| Formula | Space group | System | Functional | Remark | Result |
|---|---|---|---|---|---|
| AlB5As6 | P-6m2 | - | PBE+D3(BJ) | doubtful | length of lattice vector c 21.30 Å |
| FeNiO3 | R-3 | biaxially strained by +2% in the (10-10) plane | PBE | - | length of lattice vector c 13.67 Å; mass per unit volume 5.640 g/cm^3; avg. NN distance rNN 1.899 Å; min. Fe–1NN distance 1.876 Å; largest Fe–ligand distance in the first coordination shell 2.062 Å; strain perpendicular to the (10-10) plane 0.540 % |
| HfZrCo6B | P4mm | biaxially strained by -2.4% in the (100) plane | PBE | - | length of lattice vector c 7.167 Å; mass per unit volume 9.973 g/cm^3; avg. NN distance rNN 2.196 Å; min. B–1NN distance 1.879 Å; largest B–ligand distance in the first coordination shell 1.962 Å; strain perpendicular to the (100) plane 1.911 % |
| Rb4GaVF12 | P-3m1 | -3% [0001] uniaxial strain | PBEsol | doubtful | length of lattice vector c 9.880 Å |